C13H11ClN2OPt in P-1 by r2SCAN+rVV10 -> mean Bader basin volume V_Bader of N 10.9 Å^3, mean Bader basin volume V_Bader of H 6.5 Å^3, mean Bader basin volume V_Bader of Pt 21.2 Å^3, mean Bader basin volume V_Bader of C 9.7 Å^3, mean Bader basin volume V_Bader of O 14.3 Å^3, mean Bader basin volume V_Bader of Cl 31.8 Å^3
Li6NiO4 in Pmmn, orthorhombic by HSE -> theoretical min. direct gap 3.99 eV